MgO in Fm-3m, N on O's site next to interstitial H, charge +1, spin 1/2, about Cs symmetry, nucleus: N with 1 H at 1.02 Å and 6 Mg at 2.17 to 2.30 Å, part of the defect and with the most spin
functional: HSE06
p-orbital spin population in the atom's PAW sphere: 0.487 electrons

monoclinic gallium(III) oxide, Fe substituting for Ga paired with Sn substituting for Ga, charge +1, spin 5/2, on the Ga site with 6 O at a mean 2.00 Å and the Ga site with 6 O at a mean 2.00 Å, about C1 symmetry, nucleus: O with 2 Ga at 1.84 to 1.94 Å and 1 Fe at 1.96 Å, 1.96 Å from the atom with the most spin
functional: HSE06
p-orbital spin population in the atom's PAW sphere: 0.108 electrons

HfZrO4 in Pc, F on O's site next to La on Hf's site, polar orthorhombic phase, Hf and Zr in alternate (001) planes, charge +1, spin 1/2, on the O site with 1 Hf and 2 Zr at a mean 2.11 Å, about C1 symmetry, nucleus: O with 1 O at 2.07 Å, 1 Hf at 2.10 Å, 1 Zr at 2.11 Å and 1 La at 2.32 Å, with the most spin
functional: HSE06
remark: a lower, rearranged state exists
p-orbital spin population in the atom's PAW sphere: 0.450 electrons

c-boron nitride, C substituting for N paired with a H interstitial defect, charge -1, spin 1/2, about Cs symmetry, nucleus: N with 4 B at 1.55 to 1.56 Å, 3.61 Å from the atom with the most spin, mean of 2 alike
functional: HSE06
remark: this charge is never the stable one
p-orbital spin population in the atom's PAW sphere: 0.006 electrons

monoclinic HfO2 in P21/c, S on O's site next to interstitial Cu, charge 0, spin 1/2, on the O site with 3 Hf at a mean 2.08 Å, about C1 symmetry, nucleus: O with 4 Hf at 2.10 to 2.26 Å and 1 Cu at 2.31 Å, 2.31 Å from the atom with the most spin
functional: HSE06
remark: this charge is never the stable one
p-orbital spin population in the atom's PAW sphere: 0.047 electrons

gallium(III) nitride, B substituting for Ga paired with Mg substituting for Ga, charge 0, spin 1/2, about C1 symmetry, nucleus: N with 3 Ga at 1.93 to 1.94 Å, with the most spin
functional: HSE06
p-orbital spin population in the atom's PAW sphere: 0.532 electrons

corundum (aluminum oxide), Mg substituting for Al paired with Y substituting for Al, charge 0, spin 1/2, about C1 symmetry, nucleus: O with 3 Al at 1.87 to 1.97 Å and 1 Mg at 2.30 Å, with the most spin
functional: HSE06
p-orbital spin population in the atom's PAW sphere: 0.512 electrons

α-quartz silicon dioxide in P3221, no. 154, Mg substituting for Si paired with S substituting for O, charge -1, spin 1/2, about C1 symmetry, nucleus: O with 2 Si at 1.61 to 1.62 Å, 3.17 Å from the atom with the most spin
functional: HSE06
p-orbital spin population in the atom's PAW sphere: 0.011 electrons

wurtzite AlN in P63mc, B on Al's site next to Be on Al's site, charge 0, spin 1/2, about C1 symmetry, nucleus: N with 1 B at 1.67 Å and 3 Al at 1.93 to 1.94 Å, 2.5 Å from the atom with the most spin
functional: HSE06
p-orbital spin population in the atom's PAW sphere: 0.062 electrons

zirconium orthosilicate in I41/amd, no. 141, F substituting for O paired with N substituting for O, charge +1, spin 1/2, about Cs symmetry, nucleus: N with 1 Si at 1.74 Å and 2 Zr at 2.22 to 2.30 Å, part of the defect and with the most spin
functional: HSE06
p-orbital spin population in the atom's PAW sphere: 0.543 electrons

C-type yttria, Ge substituting for Y paired with Ge substituting for Y, charge -1, spin 1/2, on the Y site with 6 O at a mean 2.28 Å and the Y site with 6 O at a mean 2.28 Å, about C1 symmetry, nucleus: O with 1 Ge at 1.87 Å and 3 Y at 2.36 to 2.45 Å, 1.87 Å from the atom with the most spin
functional: HSE06
remark: this charge is never the stable one
p-orbital spin population in the atom's PAW sphere: 0.084 electrons

rutile (titania), Ag substituting for Ti, charge 0, spin 1/2, about D2h symmetry, nucleus: O with 3 Ti at 1.95 to 1.97 Å, 4.54 Å from the atom with the most spin, mean of 2 alike
functional: HSE06
remark: this charge is never the stable one
p-orbital spin population in the atom's PAW sphere: 0.006 electrons

A-type lanthana, Fe substituting for La, charge +3, spin 2, about C1 symmetry, nucleus: O with 1 Fe at 1.70 Å and 3 La at 2.65 to 2.94 Å, 1.7 Å from the atom with the most spin
functional: HSE06
remark: this charge is never the stable one; a lower, rearranged state exists
p-orbital spin population in the atom's PAW sphere: 0.091 electrons

c-indium(III) oxide, Cd substituting for In, charge 0, spin 1/2, on the In site with 6 O at a mean 2.19 Å, about C2 symmetry, nucleus: O with 1 Cd at 2.14 Å and 3 In at 2.19 to 2.24 Å, with the most spin, mean of 2 alike
functional: HSE06
p-orbital spin population in the atom's PAW sphere: 0.224 electrons

m-zirconium dioxide, C substituting for O paired with La substituting for Zr, charge 0, spin 1/2, on the O site with 4 Zr at a mean 2.21 Å, about C1 symmetry, nucleus: O with 4 Zr at 2.13 to 2.39 Å, 2.63 Å from the atom with the most spin
functional: HSE06
p-orbital spin population in the atom's PAW sphere: 0.017 electrons

antiferrodistortive STO, Mo substituting for Ti, charge 0, spin 1, about C4h symmetry, nucleus: O with 1 Ti at 1.88 Å, 1 Mo at 2.02 Å and 4 Sr at 2.78 to 2.80 Å, 2.02 Å from the atom with the most spin, mean of 2 alike
functional: HSE06
remark: some of the distortion may be the host's own
p-orbital spin population in the atom's PAW sphere: 0.007 electrons